PBEsol gives Fe6CoPt [P4/mmm] (-0.5% biaxial strain in the (001) plane) a strain component in the direction normal to (001) of 0.668 %.